- tetragonal BiCa2Ba2AsO (I4mm): r²SCAN+rVV10 bulk modulus B 46 GPa
- rhombohedral BiRh3Ca2 (R-3m): DFT (r2SCAN) hyperbolic spectral bandwidth Δ(ħω) 0.00 eV, ⟨ε_2^inter⟩ (800–2500 nm) 44